Task: estimate the r2SCAN-D4/SMD//B3LYP-D4 result for the reaction Si(NH2)3(OSiF3) + H3PO4 → Si(OH)(NH2)3 + SiF3(OP(O)(OH)2) in water (undissociated molecules at 1 mol/L in pure water, no explicit solvent) (remark: checked against only a few measurements).
Answer: Gibbs energy of reaction at 25 °C 34.4 kJ/mol

Q: What does r²SCAN give for an In atom (bonded to 6 O; 2.49 Å from the defect) at an O vacancy holding one H (charge -1; as H on metal; the missing O was bonded to 3 In and 1 Zn; nearest metals In at 1.9 Å, In at 2.1 Å, In at 2.6 Å, Zn at 2.7 Å and In at 2.9 Å) in amorphous indium-zinc oxide (2:1 In:Zn) (remark: such values missed their lab check, which had only other elements; a learned potential made the glass; it may ionize in a larger cell; metals trap two of the electrons, and in HSE06 such forms are almost never as stable as charge +1)?
A: The quadrupole coupling C_Q of ¹¹⁵In is -200 MHz and the field-gradient asymmetry η is 0.22.

Task: estimate the rev-vdW-DF2//r2SCAN+rVV10 result for the etch step (*N)2(*NH)Si(OH) + HF(g) + NH3(g) → (*N)2(*NH)SiF + H2O(g) + NH3(g) (HF replacing OH, with NH3 as the proton's relay) on β-Si3N4(0001) with 6.0 OH and 6.0 NH per nm² (1.50 nm² cell) (remark: r2SCAN+rVV10 missed its lab check on barriers; a higher saddle may lie on the way; a lower path may exist; the saddle covers only a later part of the step; the saddle covers only part of the step; the surface is metastable, as it has a lower form).
Answer: reverse barrier (from the adsorbed products) 1.26 eV

Q: What does ωB97X-D3(BJ) give for the product-complex minimum on the gas-phase potential energy surface for the protolysis NiCl2 + HI → NiClI + HCl (triplet)?
A: The entropy at 298 K and 1 bar relative to the separated reactants is -105.4 J/(mol K), the total Hirshfeld charge on the first reactant's atoms is 0.05 e and the net spin population on the first reactant's atoms is 1.83.

Q: What does GGA-PBEsol give for amorphous Ru36Ta54N10 (melt-quenched) (remark: a learned potential made the glass)?
A: The typical distance from N to the nearest N is 3.14 Å, the typical distance from N to the nearest Ru is 2.97 Å, the typical distance from N to the nearest Ta is 2.07 Å, the typical distance from Ru to the nearest Ru is 2.70 Å, the typical distance from Ru to the nearest Ta is 2.52 Å and the typical distance from Ta to the nearest Ta is 2.83 Å.

Task: estimate the transition-state theory on PBEsol with r2SCAN+rVV10's prefactor result for a single adsorbed titanium atom on (111)-oriented gold strained 3% in biaxial tension (remark: not checked against measurements; the adatom is metastable, as it's lower once it enters or rearranges the surface; functionals disagree on its spin; the prefactor is assumed, and may be tenfold off; only a scale, as the barrier is under 3 kT).
Answer: rate per path of exchange with a surface atom (25 °C) 2.1e+11 s⁻¹, rate per path of exchange with a surface atom (100 °C) 3.8e+11 s⁻¹, rate per path of exchange with a surface atom (250 °C) 7.4e+11 s⁻¹ and rate per path of exchange with a surface atom (400 °C) 1.1e+12 s⁻¹

Q: What does r2SCAN+rVV10 give for a C atom (bonded to 2 C and O) of intact adsorbed hexafluoroacetylacetone (enol) on TiN(111) with a complete NH monolayer at the would-be N positions (coverage 1.08 per nm²) (remark: an idealized termination; a bond of the surface opens)?
A: The shortest bond length C-C is 1.35 Å, the longest bond length C-C is 1.49 Å, the bond length C-O is 1.36 Å and the height above the adsorbate-free surface's top heavy atom is 3.3 Å.

Task: estimate the r2SCAN+rVV10 result for the etch step (*Si)SiH3 → *SiH + SiH2(g) (SiH2 leaving; once the site has reacted with 2 H2) on Si0.5Ge0.5(100)(2×1) with two H per dimer (one on each atom) (at the Si that starts bonded to H at 1.48, H at 1.48, H at 1.49 and Si at 2.35 Å, whose 1.48 Å bond breaks, whose 2.35 Å bond breaks, 1.22 nm² cell) (remark: may include the relief of strain in an etched pit; one random arrangement of the alloy).
Answer: change in the cell's outward dipole (after the step, with any gaseous product gone, from the surface before the step) 0.03 e Å

Q: What does DD-r2SCAN give for the vacancy-C pair (V_{O}–C_{Al}) in corundum (alumina) (net spin 0 μB at charge +1 and 1 μB at charge 0, in a metastable form at charge +1) (remark: it has rearranged away from the named sites; one charge is never the lowest (negative U); such values missed their lab check)?
A: The relaxation energy (charge +1, from the geometry of charge 0) is 1.91 eV, the Huang Rhys factor (charge +1, from the geometry of charge 0) is 25, the effective phonon energy (charge +1, along the +1/0 configuration coordinate) is 72 meV, the relaxation energy (charge 0, from the geometry of charge +1) is 1.88 eV, the Huang Rhys factor (charge 0, from the geometry of charge +1) is 26 and the effective phonon energy (charge 0, along the +1/0 configuration coordinate) is 65 meV.

Q: What does RPBE-D3//r2SCAN+rVV10 give for Ru(EtCp)2 adsorbed on bare monoclinic HfO2(001) (coverage 0.95 per nm², intact) (remark: not checked against measurements; partly dissociated, with a bond stretched by over 18%; the surface is metastable, as it has a lower form; a bond of the surface opens)?
A: The adsorption energy (negative if bound) is -0.71 eV.

Task: estimate the DD-PBE0 on HSE06 geometries result for Ge on Zr's site next to N on O's site in monoclinic ZrO2 (P21/c) (charge 0, spin 1/2, on the O site with 3 Zr at a mean 2.09 Å, about C1 symmetry, nucleus: Zr with 6 O at 2.03 to 2.27 Å and 1 N at 2.28 Å, 2.28 Å from the atom with the most spin) (remark: this charge is never the stable one; the isotropic part is numerically unsure by about 3 MHz; the isotropic part lacks core polarization).
Answer: isotropic ⁹¹Zr hyperfine coupling a 13.6 MHz

Q: What does r²SCAN give for ruthenium (P63/mmc) (in shear on (11-22) along [-1-123], other stresses relaxed)?
A: The strain normal to the plane (at 1.4% shear strain) is 0.0 %, the strain normal to the plane (at 3.5% shear strain) is 0.1 % and the strain normal to the plane (at 7% shear strain) is 0.6 %.

Q: What does r²SCAN give for an O vacancy near the interface of SiO2 on the polar faces of 4H-SiC (model 4) (5.1 Å into the amorphous SiO2 from interface 1, the Si face, (0001), of 4H-SiC against SiO2, total charge 0, reaction: Si-Si + a free H atom → Si• + H-Si, or a bridge of H) (remark: one path at one site in one model; may include a change elsewhere in the stack; the start is hardly a minimum; not checked against measurements)?
A: The energy of the initial state relative to the neutral site alone and a free H atom is -0.05 eV.

Q: What does r²SCAN give for tantalum trialuminide (I4/mmm) (D022 structure, in uniaxial strain normal to (110), lateral lattice held) (remark: not checked against measurements)?
A: The ideal strength in uniaxial strain (first peak of the true stress) is 27.6 GPa, the engineering tensile strain at the peak stress is 21 % and the ratio of the ideal strength to the longitudinal modulus is 0.082.

Q: What does HSE06 ΔSCF on r2SCAN geometries give for the O-Be pair (O_{N}–Be_{Al}) in aluminum nitride (charge 0, atom: O with 3 Al at 1.84 to 1.86 Å, part of the defect) (remark: such values missed their lab check)?
A: The core-level O 1s binding-energy shift (relative to O on N's site at charge +1) is -1.47 eV.

Task: estimate the RPBE//rev-vdW-DF2 result for AlH2I on the Al-terminated (110) surface of D0₂₃ ZrAl3 (remark: the same calculation in rev-vdW-DF2 missed its lab check on binding energies).
Answer: harmonic free energy of adsorption at 10 Pa (200 °C) -0.43 eV, harmonic free energy of adsorption at 10 Pa (300 °C) -0.16 eV and harmonic free energy of adsorption at 10 Pa (400 °C) 0.11 eV

Q: What does r2SCAN on HSE06 geometries give for a substitutional Os impurity at the Ga site (Os_{Ga}) in β-gallium oxide (C2/m) (charge +2, spin 3/2, on the Ga site with 6 O at a mean 2.00 Å, about Cs symmetry, nucleus: Os with 6 O at 1.92 to 2.00 Å, part of the defect and with the most spin)?
A: The net spin on the atom (in its Voronoi cell) is 1.988 electrons.

Q: What does rev-vdW-DF2 give for solid Mg(thf)(C5H5)2 (molecular crystal, space group C2/c, 2 formula units per primitive cell) (remark: this method missed its lab check on differences between like compounds; this functional's sublimation energies depend on the pseudopotentials)?
A: The static sublimation energy (no vibrations) is 135.5 kJ/mol, the sublimation enthalpy at 298 K is 128.5 kJ/mol, the energy to separate the crystal into unrelaxed molecules is 140.7 kJ/mol and the energy change of a free molecule on relaxing from its shape in the crystal is -5.2 kJ/mol.

Task: estimate the HSE06-D3(BJ)//r2SCAN+rVV10 result for the etch reaction ScF3(s) + 3 HNMe2(g) → Sc(NMe2)3(g) + 3 HF(g) of ScF3(s) (Pm-3m) (remark: only r2SCAN+rVV10 has a lab check's verdict).
Answer: overall reaction energy per atom removed 7.62 eV

Task: estimate the r²SCAN result for Y on Ge's site next to interstitial H in alpha-quartz GeO2 (P3121) (charge 0, C1 symmetry, atom: the defect's H, with 1 O as neighbours).
Answer: distance H···O (to the nearest acceptor that the O-H faces) 2.02 Å, distance O···O (to the nearest acceptor that the O-H faces) 3 Å and angle O-H···O (to the nearest acceptor that the O-H faces) 177 degrees

Task: estimate the r²SCAN result for an In atom (bonded to 6 O; 3.71 Å from the defect) at an O vacancy holding one H (charge +1; as H on metal; the missing O was bonded to 4 In; nearest metals In at 2.2 Å, In at 2.3 Å, In at 2.3 Å, In at 2.4 Å and In at 3.6 Å) in amorphous indium-gallium oxide (3:1 In:Ga) (remark: such values missed their lab check, which had only other elements; a learned potential made the glass).
Answer: quadrupole coupling C_Q of ¹¹⁵In 304 MHz and field-gradient asymmetry η 0.70

Q: What does HSE give for a substitutional Fe impurity at the Ga site (Fe_{Ga}) in gallium arsenide (in its lowest form at each charge)?
A: The isotropic principal value of the elastic dipole (positive if it expands the crystal) (charge -1, Fermi level at the valence band top) is 0.4 eV.

Q: What does HSE06 on r2SCAN geometries give for a Zn atom (bonded to 4 O; to 5 O without the defect; 2.56 Å from the defect) at an O vacancy holding two H (charge 0; as two H on metals; the missing O was bonded to 2 In and 2 Zn; nearest metals Zn at 1.8 Å, In at 2.2 Å, In at 2.4 Å, Zn at 2.6 Å and Ga at 3.3 Å) in amorphous In-Ga-Zn oxide (In:Ga:Zn = 1:1:2) (remark: such values missed their lab check; a learned potential made the glass)?
A: The quadrupole coupling C_Q of ⁶⁷Zn is 20.2 MHz.

Task: estimate the r2SCAN+rVV10 result for AlN in the sodium chloride structure with Zn occupying 4.17% of the cation positions and O occupying 4.17% of the anion positions (stress-free, one quasi-random Al46Zn2N46O2 cell) (remark: this method missed its lab check).
Answer: energy relative to the wurtzite phase 316.1 meV per formula unit

Task: estimate the RPBE//rev-vdW-DF2 result for the reaction Hf(N(CH3)2)3(NH)* → Hf(N(CH3)2)3N* + H* on Hf/N-terminated HfN(100).
Answer: activation barrier from the adsorbed reactant 1.63 eV

Task: estimate the rev-vdW-DF2 on r2SCAN+rVV10 geometries result for one N2 molecule in non-crystalline MgAl2O4 (at one cell's lowest site, centred 2.54 Å from the nearest atom of the undisturbed glass, closest contact N to Mg 2.45 Å) (remark: not checked against measurements; a learned potential made the glass).
Answer: solution energy (from the free gas, negative if bound) 0.58 eV

Q: What does r²SCAN give for Pt at an interstitial site (Pt_{i}) in molybdenum monocarbide (P-6m2) (remark: not checked against measurements; it pushes an atom of C off its site)?
A: The solution energy (against bulk Pt) is 9.85 eV.

Q: What does r2SCAN+rVV10 give for polar orthorhombic Hf0.5Zr0.5O2 (space group 29) with cation-site Ga at 12.5% and compensating O vacancies on 3.12% of the O sublattice ((001) film at 0% biaxial strain, one quasi-random Hf14Zr14Ga4O62 cell)?
A: The mean polar displacement of the anions from their fluorite sites is 0.194 Å.

Q: What does RPBE//rev-vdW-DF2 give for the Cl dissociation step Mo((CH3)3CN)2Cl2* → Mo((CH3)3CN)2Cl* + Cl* on molybdenum(110) at an O precoverage of 11.4 nm⁻² (1.75 nm² cell) (remark: the layer has a lower arrangement that the search missed; the barrier may be too high, as the path starts above the reactants' lowest state; the layer rearranges into a higher form than its reference, and a lower one may exist; the clean surface's value is doubtful)?
A: The energy of the transition state less that on the clean surface, both relative to the gas is 4.35 eV.

Task: estimate the r²SCAN result for Ge at the Cu(111)/Ta2N(0001) coincidence interface (trigonal Ta2N, Ta-terminated) (one solute atom per 0.72 nm², matched at 13:9 surface cells, rotated by 13.9°, Ta2N strained by -1.2% and -1.2%) (remark: this method missed its lab check; an idealized interface, with no sites tried inside the Ta2N; the conductor would break within itself first).
Answer: Rice-Wang change in the work of separation per solute atom (negative if embrittling) (solute on the Cu fracture surface) -0.49 eV and change in the work of separation per area (solute on the Cu fracture surface) -0.11 J/m²

Q: What does HSE give for an O vacancy (charge +1; the missing O was bonded to 3 Ga; nearest metals Ga at 1.8 Å, Ga at 1.9 Å, Ga at 2.2 Å, Zn at 2.8 Å and Ga at 3.5 Å) in amorphous In-Ga-Zn oxide (In:Ga:Zn = 1:2:1) (remark: not checked against measurements; a learned potential made the glass)?
A: The energy relative to the mean of the two neighbouring charge states (positive if this form is never stable) is 1.09 eV.

Task: estimate the HSE06-D3(BJ)//r2SCAN+rVV10 with a ωB97M-V cluster correction result for the reaction O-H* + BCl3 + MeNH2 → O-BCl2* + MeNH2·HCl (first ligand exchange) on hydroxylated α-cristobalite SiO2(101) (single silanols, 4.9 OH/nm²) (1.63 nm² cell) (remark: r2SCAN+rVV10 missed its lab check on barriers; a barrierless path may exist; a higher saddle may lie on the way; the saddle covers only a later part of the step).
Answer: activation barrier (from the start of the path) 0.23 eV, transition-state energy (relative to the separated reactants) -2.48 eV and overall barrier (largest rise from any state to a later one, desorption included) 1.57 eV